Computed values

Task: estimate the DFT (r2SCAN) result for CuGa15Si16O48 in Cm.
Answer: density 4.23 g/cm³ and cohesive energy 5.63 eV/atom

Task: estimate the r2SCAN with independent particles and HSE06's gap, at long wavelengths result for monoclinic Ga7 Sb1 Se20 in Cm, #8 (gap: HSE06, wavelength: 589, thickness: 500).
Answer: long-wave refractive index by independent particles 3.27 and long-wave birefringence by independent particles 0.788

Task: estimate the r2SCAN+rVV10 result for BaSrYWO6 in P-1 (remark: the magnetic order is undecided).
Answer: magnetic moment 0.1 μB per atom

Task: estimate the r2SCAN, from the Fermi surface result for cubic Cu2Si (copper silicide) in Fm-3m, #225.
Answer: mean plasma frequency 9.23 eV

Q: What does r2SCAN+rVV10 give for orthorhombic HoScO3 (holmium scandium oxide) in Pnma, #62 (remark: 4f moments left out)?
A: The magnetic moment is 0.0 μB per atom.

Task: estimate the DFT (r2SCAN) result for cubic Ga1 Mo4 Se4 Te4 in F-43m, #216.
Answer: density 6.86 g/cm³, energy above competing phases -15 meV/atom and cohesive energy 3.97 eV/atom

Task: estimate the r2SCAN+rVV10 result for LiCuCl4 in P21/c.
Answer: volume 20 Å³ per atom

Task: estimate the DFT (r2SCAN) result for the (30-32) surface of hexagonal DyRhBi intermetallic in P-62m, #189.
Answer: surface energy 0.9 J/m²

Task: estimate the DFT (r2SCAN) result for the (0001) surface of DyGa3 in R-3m.
Answer: work function 4.0 eV

Q: What does DFT (r2SCAN) give for the (001) surface of Hf2Co3Ni4 in C2/m (remark: on (001), with the saddle 0.32 eV below the gas)?
A: The barrier to splitting gaseous H2O in r2SCAN is 0.00 eV.

Q: What does DFT (r2SCAN) give for a neutral Va_V center in trigonal V2Ru3Si (vanadium ruthenium silicide) in P-3m1, #164?
A: The change of the net moment by a vacancy is 1.4 μB.

Q: What does DFT (r2SCAN) give for hexagonal ErPtP (erbium platinum phosphide) in P-6m2, #187?
A: The shear modulus is 51 GPa and the Young's modulus is 138 GPa.